Calculated properties

Task: estimate the SevenNet-0 (machine-learned potential) result for orthorhombic Hf2ZrFe (No. 36).
Answer: G_H 12.92 GPa, modulus of elasticity (Hill average) 37.14 GPa, highest phonon frequency at q = 0 for the cell used in the calculation 191.3 1/cm, mixing enthalpy with respect to Cmcm Zr3Fe and Cmcm Hf3Fe -1.179 meV per atom, polycrystalline Poisson's ratio ν (Hill average) 0.437 and longitudinal wave velocity of the polycrystalline aggregate 3.300 km s⁻¹

Task: estimate the Stillinger-Weber (force field) result for monoclinic CdZn2HgSe3Te (No. 8).
Answer: G_H 26.62 GPa, modulus of elasticity (Hill average) 69.52 GPa, highest phonon frequency at q = 0 for the cell used in the calculation 304.5 1/cm, mixing enthalpy with respect to R3m CdHg3Se3Te and R3m CdZn3Se3Te 5.570 meV per atom, polycrystalline Poisson's ratio ν (Hill average) 0.306 and longitudinal wave velocity of the polycrystalline aggregate 3.889 km s⁻¹

Task: estimate the SevenNet-l3i5 (machine-learned potential) result for orthorhombic BaPtSn3 (No. 42).
Answer: G_H 14.31 GPa, modulus of elasticity (Hill average) 40.03 GPa, c11 82.90 GPa, c12 51.99 GPa, c13 58.60 GPa and c33 92.68 GPa

Task: estimate the Stillinger-Weber (force field) result for orthorhombic CdHg2SeTe2 (No. 36).
Answer: G_H 18.11 GPa, modulus of elasticity (Hill average) 47.96 GPa, polycrystalline Poisson's ratio ν (Hill average) 0.324, longitudinal wave velocity of the polycrystalline aggregate 3.068 km s⁻¹, polycrystalline shear wave velocity 1.564 km s⁻¹ and θ_D from the mean sound velocity 164.8 K

Task: estimate the PET-OMat-S (machine-learned potential) result for rhombohedral Ga3Al4N7 (No. 166).
Answer: G_H 162.3 GPa, modulus of elasticity (Hill average) 393.0 GPa, c11 504.4 GPa, c12 116.8 GPa, c13 64.21 GPa and c33 538.4 GPa

Task: estimate the PBEsol result for rhombohedral K3TiCl6 (No. 148).
Answer: G_H 5.87 GPa, modulus of elasticity (Hill average) 15.85 GPa, c11 31.40 GPa, c12 15.84 GPa, c13 10.97 GPa and c33 22.68 GPa

Task: estimate the PET-MAD-S 1.6 (machine-learned potential) result for orthorhombic Hf5W (No. 65).
Answer: G_H 51.47 GPa, modulus of elasticity (Hill average) 131.7 GPa, highest phonon frequency at q = 0 for the cell used in the calculation 165.2 1/cm, polycrystalline Poisson's ratio ν (Hill average) 0.280, longitudinal wave velocity of the polycrystalline aggregate 3.453 km s⁻¹ and polycrystalline shear wave velocity 1.910 km s⁻¹

Task: estimate the MACE-MPA-0+D3(BJ) (machine-learned potential) result for triclinic CaMgP2Te5Se (No. 1).
Answer: G_H 12.18 GPa, modulus of elasticity (Hill average) 31.12 GPa, highest phonon frequency at q = 0 for the cell used in the calculation 424.0 1/cm, mixing enthalpy with respect to R3 CaMgP2Se6 and R3 CaMgP2Te6 2.382 meV per atom and polycrystalline Poisson's ratio ν (Hill average) 0.278